With DFT-PBEsol, we obtain for a (11-20)-oriented surface of Hg2AsI [R3m] (6.7 Å thick film) an EA of 3.94 eV.
With DFT-PBE, we obtain for B(Si) (site 2 of 2) in SnSiC2 [P3m1] (25% B substitution) a computed occupied-unoccupied gap of 0.000 eV.
Calculations on Co2Ni2AsP3 [Pmm2] with PET-OMat-S (machine-learned potential) yield a cell volume per atom of 12.7 Å^3/atom.
With DFT-PBE, we obtain for a (111)-oriented surface of L12 PtAu3 (7.0 Å thick film) a surface formation energy of 1.19 J/m².
With DFT (r2SCAN), we obtain for TaZrCN [P3m1] a mean density of states in a window of roughly ±0.4 eV centred on EF of 0.570 states/eV per atom.
Calculations on Zr2SnSiO8 [I-4m2] with DFT-PBE yield a directional harmonic mean hole mass ⟨1/mh*⟩⁻¹ of 3.528 m₀, a VRH shear modulus G of 63.33 GPa, a Young's modulus (Voigt–Reuss–Hill average) of 170.6 GPa, an elastic modulus C11 of 294.9 GPa and an elastic modulus C12 of 96.78 GPa.
Calculations on Se2S [C2] with DFT (LDA) (remark: doubtful) yield a directional harmonic mean hole mass ⟨1/mh*⟩⁻¹ of 0.215 m₀.
With DFT (LDA), we obtain for a (11-20)-oriented surface of In2SiS [R3m] (6.4 Å thick film) an E_vac − E_VBM of 5.11 eV.